Simulation summary

Q: What does ωB97M-V//r²SCAN+rVV10 give for (3-aminopropyl)triethoxysilane adsorbed on dried amorphous SiO2, with strained, exposed Si and 1.4 free OH per nm² (coverage 0.69 per nm², intact) (remark: the same calculation in r2SCAN+rVV10 missed its lab check; one small patch, and a learned potential made the glass; the surface is metastable, as it has a lower form)?
A: The adsorption energy (negative if bound) is -2.70 eV.

Q: What does HSE06-D3//r²SCAN+rVV10 give for CoCp(CO)2 adsorbed on Si(100)-(2×1), with one OH and one H on each dimer, and every OH on the same side of the row (coverage 0.85 per nm², intact) (remark: not checked against measurements)?
A: The adsorption energy (negative if bound) is -0.60 eV.

Q: What does HSE06-D3//r²SCAN+rVV10 give for atomic H adsorbed on fluorinated monoclinic HfO2(-111), with 18.3 F per nm² (0.76/nm² coverage) (remark: not checked against measurements; the surface is metastable, as it has a lower form; a bond of the surface opens)?
A: The adsorption energy (negative if bound) is -0.68 eV and the adsorption energy (against half a free H2 molecule) is 1.59 eV.

Q: What does r²SCAN+rVV10 give for SiPh(OMe)3 adsorbed on hydroxylated α-Al2O3(0001), with 15.3 bridging OH per nm² (coverage 0.73 per nm², intact) (remark: not checked against measurements)?
A: The adsorption energy (negative if bound) is -1.14 eV.